{"compound": "aqueous [Fe(NO3)(OH)(H2O)4]", "system": "octahedral, quintet, ligand bound by 1 O; ligand, in any protonation state: nitrate", "method": "B3LYP-D4/C-PCM with 12 explicit outer waters", "mean bond length from Fe to the ligand's O [Å]": 2.327, "mean bond length from Fe to hydroxide [Å]": 2.004, "mean bond length from Fe to water [Å]": 2.195, "number of hydrogen bonds donated to the outer waters": 8, "number of hydrogen bonds accepted from the outer waters": 7}